DFT results

1. monoclinic Li$_{4}$Ti$_{5}$V$_{3}$O$_{16}$ in P2/m, monoclinic: r2SCAN+U ΔE$_{f}$ -2.91 eV per atom
2. orthorhombic MgCdSe$_{2}$ in Pna2$_{1}$, orthorhombic: DD-r2SCANH with spin-orbit coupling smallest vertical gap relative to the band gap E$_{g}$, both from DD-r2SCANH 0.00 eV
3. monoclinic Sr$_{5}$Hg$_{2}$ in C2/c, monoclinic: r2SCAN, from the optical spectrum intraband plasma frequency 1.91 eV
4. CsSi3As3 in Pbam: r2SCAN meta-GGA bulk elastic modulus 30 GPa